DFT results

VPd3 (Pm-3m), Y substituting for V, 1 in 8
functional: r2SCAN+rVV10
density of states within about 0.4 eV of the Fermi level: 0.785 states/eV per atom
spin polarisation near the Fermi level: 55.91 %
net spin moment of the cell: 10.04 μB
largest spin moment on one atom: 1.766 μB